Simulation summary

InGaZnO4 with an amorphous structure, O atom (bonded to 2 Ga and 1 Zn; 2.82 Å from the defect) at an O vacancy holding one H (charge +1; as H on metal; the missing O was bonded to 2 Ga and 1 Zn; nearest metals Ga at 1.9 Å, Zn at 2.4 Å, Ga at 2.9 Å, Ga at 3.0 Å and In at 3.5 Å) by LAK on r²SCAN geometries (remark: such values missed their lab check; a learned potential made the glass) => ¹⁷O quadrupolar coupling constant C_Q 5.45 MHz